Simulation summary

optB88-vdW//rev-vdW-DF2 gives the decomposition of surface-bound CH3CHNCH3 to surface-bound CH3CNCH3 and hydrogen adatom on Ru(10-11) (remark: not checked against measurements) a reaction energy (each species adsorbed separately) of -0.65 eV.